Simulation summary

formula & space group & functional & result \\
\hline
Ti3VCo2 & P4/mmm, tetragonal & r2SCAN & bare Drude plasma energy 3.56 eV; minimum principal-axis bare plasma energy ħω_p,min 3.24 eV; lowest plasmon energy ħω_pl 15.54 eV; solar absorptance at zero transmittance 44 %; luminous transmittance T_lum for a 10 nm thin film 19 %; spectral extent of optical hyperbolicity 0.00 eV \\
Mn2IBr2F & P3m1, trigonal & HSE06 & computed bandgap 2.63 eV \\